With DFT (r2SCAN), we obtain for a substitutional osmium impurity at the nickel site in Ni2Al3 (#164) a Bader charge of Os of -4.71 e, a magnetic moment of Os of 0 μB, a relaxation volume of 7.5 Å³, a shortest Os-Al distance of 2.46 Å and a shortest Os-Ni distance of 2.76 Å.

With DFT (r2SCAN), we obtain for interstitial osmium diffusion in Nb4N3 (#139) a Bader charge of Os (in the lowest state) of -1.33 e, a magnetic moment of Os (in the lowest state) of 0 μB, a relaxation volume (in the lowest state) of 18.1 Å³ and a shortest Os-Nb distance (in the lowest state) of 2.32 Å.

With DFT (r2SCAN), we obtain for interstitial osmium diffusion in WC (tungsten carbide) (#187) a Bader charge of Os (at the transition state) of -0.43 e, a magnetic moment of Os (at the transition state) of 0 μB, a relaxation volume (at the transition state) of 20.2 Å³, a shortest Os-C distance (at the transition state) of 2.01 Å and a shortest Os-W distance (at the transition state) of 2.30 Å.

Calculations on osmium diffusion by exchange with a vacancy in Nb2N (diniobium nitride) (#162) (occupying the Nb lattice site, associated with a missing Nb atom) with DFT (r2SCAN) yield a Bader charge of Os (at the transition state) of -0.33 e, a magnetic moment of Os (at the transition state) of 0 μB, a relaxation volume (at the transition state) of -5.5 Å³ and a shortest Os-N distance (at the transition state) of 2.05 Å.

With DFT (r2SCAN), we obtain for Os migration by the vacancy mechanism in Au (Fm-3m) (on Au's site, paired with a vacancy of Au) a Bader charge of Os (at the transition state) of 0.43 e, a magnetic moment of Os (at the transition state) of 2.13 μB, a relaxation volume (at the transition state) of -4.0 Å³ and a shortest Os-Au distance (at the transition state) of 2.68 Å.